Calculated properties

GeSi₂ (Imm2), neutral Ge vacancy defect, 30 atoms/cell / r2SCAN / theoretical HOMO-LUMO gap 0.000 eV
TiLiO₂ (P4/mmm), F substituting for O (next to 4 Li and 2 Ti), 1 of 16 replaced / SevenNet-l3i5 (machine-learned potential) / substitution energy E_sub 0.04 eV
Ni₃VTe₈ (C2/m), 2D sheet, 1L nanosheet / PET-OMat-S (machine-learned potential) (remark: doubtful: it includes the strain energy of another functional's geometry) / formation energy per atom -0.18 eV/atom
Hf₃SiO₈ (010) (Cmmm), thickness t = 9.9 Å / PBE (remark: doubtful: it includes the strain energy of another functional's geometry) / surface energy 0.95 J/m²
In (001) (I4/mmm), thickness t = 9.0 Å / PBEsol / average nearest-neighbor distance 3.300 angstrom / slab thickness between the outermost nuclei 6.883 angstrom
NbLiO₃, thin (10-11)-oriented layer, thickness ~9 Å, S replacing the outermost O atoms / PBE / CBM depth below vacuum 4.50 eV
Zn₃SeS₂ (Imm2) / PET-OMAD-S+D3(BJ) (machine-learned potential) / formation energy per atom -0.78 eV/atom
IrRu (Pmmn) / PBE / lattice parameter a 2.740 angstrom / lattice parameter b 4.348 angstrom / length of lattice vector c 4.747 angstrom / D_calc 17.22 g/cm³ / average nearest-neighbor distance 2.686 angstrom / min. internuclear distance 2.685 angstrom
Ta3Ge4Si2 (C2) / SevenNet-l3i5 (machine-learned potential) / mean atomic volume 15.9 Å^3/atom
Al₄N₃P (Amm2) / PBEsol / DOS within ~0.4 eV of EF 0.066 states/eV per atom
InAg₃ (Cmmm), Zn substituting for Ag (site 2 of 2), (110)-oriented, in-plane biaxial strain of +0.5%, 1 of 24 sites doped / PET-OMat-S (machine-learned potential) / substitution energy E_sub 0.15 eV
corundum (Al₂O₃), (0001)-oriented surface, thickness t = 4.4 Å / PBEsol / CBM depth below vacuum 2.20 eV; vs experimental value: Al2O3 (phase not stated): electron affinity = 1.35 eV
H4AsF (P63mc), Se substituting for F, 1 in 6 / r2SCAN / net spin magnetisation per cell 1 Bohr magnetons / maximum local spin moment 0.535 Bohr magnetons
ZnBeO₂ (110) (I-42d), thickness t = 9.1 Å / HSE06@PBE / ionisation energy 7.76 eV
ordered Ta₀.₂₅Nb₀.₇₅SSe (P3m1), neutral interstitial S, 36 atoms/cell / r2SCAN+D3(BJ)-ATM / DOS within ~0.4 eV of EF 0.571 states/eV per atom
ordered K₂Hf₀.₅Zr₀.₅F₆ (C2) / PBE (remark: doubtful: it includes the strain energy of another functional's geometry) / ΔH_mix relative to K₂HfF₆ (C2/c) and K₂ZrF₆ (C2/c) 0.019 meV atom⁻¹
In2SeS (R3m), sheet, 3 layers / PBE+D3(BJ) / cleaving energy 0.31 J/m²
Mo₂BiAgO₈ (I-4), neutral Cu in an interstitial position, 24 atoms/cell / PBEsol / max. displacement of host atoms 0.123 angstrom
ordered Sc₀.₅In₀.₅N (010) (C2/m), thickness t = 6.5 Å / vdW-DF2 / CBM depth below vacuum 4.18 eV
ordered W₀.₅Mo₀.₅Te₂ (Cm), 2D sheet, 1L nanosheet / LDA / CBM depth below vacuum 4.02 eV
HfTiS4 (P2/m), sheet, 2 layers / PBE+D3(BJ) / directional harmonic mean hole mass ⟨1/mh*⟩⁻¹ 0.200 m_e
chalcopyrite ZnSiAs₂ (I-42d) / PBEsol+D3(BJ) / theoretical largest spacing between adjacent energy levels near the Fermi level 1.171 eV / theoretical HOMO-LUMO gap 1.171 eV; vs experimental value: band gap = 1.7 eV (chalcopyrite, 298 K)
Sc₄GaYN₆ (P2/m), neutral Sc vacancy defect (site 2 of 2), 24-atom supercell, elemental reference states / MACE-MPA-0 (machine-learned potential) / defect formation enthalpy ΔHf 8.23 eV
In3GaSe4 (Pm), sheet, 1 layer / PBE+D3(BJ) (remark: doubtful) / ionisation energy 6.01 eV
As₂PN₅ (Cm) / PBEsol / mean electronic dielectric constant ε∞ 6.379 / mean long-wavelength refractive index 2.526
Al₄Ga₄N₅P₃ (Pm) / SevenNet-0 (machine-learned potential) / formation energy per atom -0.49 eV/atom
GeSi₂O₆ (C2), Al substituting for Si, 12.5% Al doping / PBE / lattice parameter a 8.850 angstrom / lattice parameter b 5.058 angstrom / length of lattice vector c 5.604 angstrom / average nearest-neighbor distance at the 4-coordinate dopant site 1.760 angstrom / relative change in mean atomic volume 2.059 %
PtScMgSi (10-10) (P6₃mc), thickness t = 3.7 Å / PBEsol / average nearest-neighbor distance 2.453 angstrom / slab thickness between the outermost nuclei 2.882 angstrom / min. internuclear distance 2.320 angstrom
MnFeCo (P3m1) / PET-OMat-S (machine-learned potential) (remark: without LO-TO splitting) / ω_max(Γ) 293 cm^-1
HfO2 (P42/nmc), neutral O vacancy, under +1% of biaxial strain in the (001) plane, 24-atom cell, Hf-rich / PBE / defect formation enthalpy ΔHf 0.93 eV
ZnMg₂O₃ (Immm), neutral Zn vacancy defect, 30 atoms/cell / HSE06 / theoretical largest spacing between adjacent energy levels near the Fermi level 4.095 eV / theoretical HOMO-LUMO gap 0.213 eV / net spin magnetisation per cell 1.996 Bohr magnetons / maximum local spin moment 0.322 Bohr magnetons
WNbS₃Se (P3m1), +2% biaxial strain in the (0001) plane / LDA (remark: doubtful) / DOS within ~0.4 eV of EF 0.376 states/eV per atom